First-principles data

DFT-PBEsol gives TiMnFeCo in F-43m (remark: without LO-TO splitting) a highest zone-center phonon of 270 cm-1.